First-principles data

PBEsol+D3 run on InGa2P2Sb (Cm) finished: calculated min. direct gap = 0.359 eV